{"formula": "CH3C(C)CCH3/Ru(0001) adsorption system", "xc": "RPBE//rev-vdW-DF2", "remark": "the same calculation in rev-vdW-DF2 missed its lab check", "ΔE_form (ref. CH4(g) and H2(g)) [eV]": 5.27}
{"formula": "CH3CCHC(CH)O/Mo(321) adsorption system", "xc": "optB88-vdW//rev-vdW-DF2", "remark": "the same calculation in rev-vdW-DF2 missed its lab check", "formation energy taking CH4(g), H2O(g) and H2(g) as reference states [eV]": 3.13}
{"formula": "CHOH on Cl-precovered Rh(111) (6.0 Cl/nm²)", "case": "1.01 nm² cell", "xc": "rev-vdW-DF2", "remark": "this method missed its lab check on clean surfaces", "formation energy taking CH4(g), H2O(g) and H2(g) as reference states [eV]": 1.31, "change in adsorption energy relative to the clean surface (positive = weaker binding) [eV]": 0.11}
{"formula": "interstitial H2O (molecular or as 2 OH) in low-density amorphous InGaZnO4 (ρ = 4.75 g/cm³)", "case": "at a site beside a void where it rests at charge 0 as two hydroxyls, with O bonded to Zn at 2.01 Å, In at 2.29 Å, In at 2.30 Å, and O bonded to Ga at 1.91 Å, In at 2.35 Å, Fermi level at the conduction band minimum, against water vapour", "xc": "HISS", "remark": "a learned potential made the glass; not checked against measurements, and a related check on crystals missed; without dispersion; one site in one model", "E_f (q = 0) [eV]": -1.23}
{"formula": "NH2 adsorbed on Ir(111) precovered with 7.8 O per nm²", "case": "1.03 nm² cell", "xc": "rev-vdW-DF2", "remark": "this method missed its lab check on clean surfaces", "ΔE_form (ref. NH3(g) and H2(g)) [eV]": 0.36, "change in adsorption energy relative to the clean surface (positive = weaker binding) [eV]": 0.86}